| Compound | Space group | Case | Method | Remark | Result |
|---|---|---|---|---|---|
| Al₂Cu₂S₃Se | C2, no. 5 | cobalt dopant on a copper site (Co_Cu), 1 in every 8 substituted | TASK | - | total magnetic moment per cell 2 μ_B; largest local magnetic moment (spin contribution) 1.899 μ_B |
| Al₂PN | Cm, no. 8 | oxygen dopant on a phosphorus site (O_P) (site 1 of 2), 1 in every 9 substituted | mBJ | - | total magnetic moment per cell 1 μ_B; largest local magnetic moment (spin contribution) 0.118 μ_B |
| tetragonal calcium wolframate | - | iron dopant on a tungsten site (Fe_W), with 25% iron | r2SCAN meta-GGA | - | total magnetic moment per cell 2 μ_B; largest local magnetic moment (spin contribution) 1.361 μ_B |
| Al₃GaIn₃N₇ | R3m, no. 160 | carbon dopant on a nitrogen site (C_N) (site 3 of 7), 1 in every 21 substituted | r2SCAN meta-GGA | doubtful: the moment doesn't fit the electron count, so bands are partly filled on this k-mesh | total magnetic moment per cell 0.641 μ_B; largest local magnetic moment (spin contribution) 0.145 μ_B |
| ordered Hf₀.₅Ti₀.₅S₂ | P2₁/m, no. 11 | neutral sulfur-site vacancy (V_S) (next to 3 Ti), supercell of 36 atoms | rVV10 | doubtful: the moment doesn't fit the electron count, so bands are partly filled on this k-mesh | total magnetic moment per cell 1.888 μ_B; largest local magnetic moment (spin contribution) 0.440 μ_B |
| Hg₂CdSeO₆ | P-1, no. 2 | nitrogen dopant on an oxygen site (N_O) (site 1 of 6), 1 in every 24 substituted | r2SCAN meta-GGA | - | total magnetic moment per cell 1 μ_B; largest local magnetic moment (spin contribution) 0.605 μ_B |
| CsNiF3 | R3m | Mn substituting for Ni (site 1 of 2), 1 in 6 | r2SCAN+rVV10 | - | total magnetic moment per cell 7 μ_B; largest local magnetic moment (spin contribution) 4.385 μ_B |
| K₂AsHF₆ | P1, no. 1 | neutral potassium-site vacancy (V_K) (6-fold site), supercell of 30 atoms | DFT-LDA | - | total magnetic moment per cell 1 μ_B; largest local magnetic moment (spin contribution) 0.277 μ_B |
| h-yttrium indate | - | carbon dopant on an oxygen site (C_O) (site 3 of 4), 1 in every 18 substituted | r2SCAN meta-GGA | - | total magnetic moment per cell 2 μ_B |
| Bi₂HoO₄Cl | P4/mmm, no. 123 | calcium dopant on a holmium site (Ca_Ho), 1 in every 4 substituted | GGA-PBEsol | - | total magnetic moment per cell 13 μ_B; largest local magnetic moment (spin contribution) 3.993 μ_B |
| ZrTiSn2Se8 | P3m1 | neutral Se vacancy (site 8 of 8), 48-atom cell | BEEF-vdW | doubtful: the moment doesn't fit the electron count, so bands are partly filled on this k-mesh | total magnetic moment per cell 1.339 μ_B; largest local magnetic moment (spin contribution) 0.200 μ_B |
| ScSbO₄ | C2/c, no. 15 | neutral scandium-site vacancy (V_Sc), supercell of 24 atoms | DD-RSH-CAM | - | total magnetic moment per cell 3 μ_B; largest local magnetic moment (spin contribution) 0.748 μ_B |
| MgMnTeO6 | P312 | neutral O vacancy, 27-atom cell | GGA-PBEsol | not the ground state | total magnetic moment per cell 9 μ_B; largest local magnetic moment (spin contribution) 2.550 μ_B |
| ZnTiN2 | I-42d | neutral Ti vacancy, 40-atom cell | DFT-LDA | - | total magnetic moment per cell 4 μ_B; largest local magnetic moment (spin contribution) 0.755 μ_B |
| Al₆C₃N₂ | R-3m, no. 166 | arsenic dopant on an aluminum site (As_Al) (next to 3 C), 1 in every 18 substituted | r2SCAN meta-GGA | doubtful: the moment doesn't fit the electron count, so bands are partly filled on this k-mesh | total magnetic moment per cell 0.688 μ_B; largest local magnetic moment (spin contribution) 0.037 μ_B |
| CrSi₂ (chromium disilicide) | Fddd, no. 70 | neutral chromium antisite on the silicon site (Cr_Si), supercell of 36 atoms | mBJ | - | total magnetic moment per cell 2.003 μ_B; largest local magnetic moment (spin contribution) 1.886 μ_B |
| orthorhombic germanium(II) sulfide | Pnma, no. 62 | tungsten dopant on a germanium site (W_Ge), 1 in every 16 substituted | DFT-LDA | doubtful: the moment doesn't fit the electron count, so bands are partly filled on this k-mesh | total magnetic moment per cell 2.617 μ_B; largest local magnetic moment (spin contribution) 1.416 μ_B |
| NiTeO4 | P21/c | S substituting for O (next to 2 Ni and 1 Te), 1 in 24 | r2SCAN meta-GGA | - | total magnetic moment per cell 0.000 μ_B; largest local magnetic moment (spin contribution) 1.683 μ_B |
| wadsleyite (dimagnesium silicate) | - | nickel dopant on a magnesium site (Ni_Mg) (site 2 of 3), 1 in every 16 substituted | AK13 | - | total magnetic moment per cell 1.998 μ_B; largest local magnetic moment (spin contribution) 1.663 μ_B |
| zinc blende lithium chloride | - | neutral chlorine-site vacancy (V_Cl), supercell of 54 atoms | DFT-LDA | - | total magnetic moment per cell 1 μ_B; largest local magnetic moment (spin contribution) 0.026 μ_B |
| ordered Cd₀.₅Zn₀.₅O | Cm, no. 8 | copper dopant on a cadmium site (Cu_Cd) (site 2 of 2), with 12.5% copper | GGA-PBEsol | - | total magnetic moment per cell 1.073 μ_B; largest local magnetic moment (spin contribution) 0.568 μ_B |
| MnY₂S₄ | Cmc2₁, no. 36 | neutral yttrium-site vacancy (V_Y) (7-fold site), supercell of 28 atoms | DFT-LDA | not the ground state | total magnetic moment per cell 17 μ_B; largest local magnetic moment (spin contribution) 4.216 μ_B |
| Zn₃LaN₃ | P6₃/mmc, no. 194 | aluminum dopant on a zinc site (Al_Zn) (4-fold site), 1 in every 18 substituted | DD-r2SCANH | doubtful | total magnetic moment per cell 0.999 μ_B |
| SrB₂PtO₆ | R-3, no. 148 | germanium dopant on a boron site (Ge_B), with 12.5% germanium | PBEsol+SOC | - | total magnetic moment per cell 0.983 μ_B; largest local magnetic moment (spin contribution) 0.555 μ_B; maximum on-site orbital magnetic moment (absolute value) 0.182 μ_B |